Q: What does r2SCAN+rVV10 give for YBr₂F (space group #194)?
A: The energy above hull is 0.0 meV/atom, the cohesive energy is 4.99 eV/atom and the density is 4.69 g/cm³.

Q: What does HSE06 give for antisite F on the O sublattice in yttrium oxide fluoride (YOF) (space group #62) (remark: further charges may be stable)?
A: The transition level above valence band (+1/-1) is 5.60 eV and the transition level below conduction band (+1/-1) is 1.05 eV.